Computed values

r2SCAN+rVV10 run on initially bare Si(111), with adatoms and rest atoms (2×2), after adsorbing 11.7 F per nm², 1.53 nm² cell (remark: a rebuilt layer, which a real surface needn't reach; this method missed its lab check on level shifts) finished: valence band maximum of the slab's upper half relative to vacuum = -6.67 eV, conduction band minimum of the slab's upper half relative to vacuum = -5.48 eV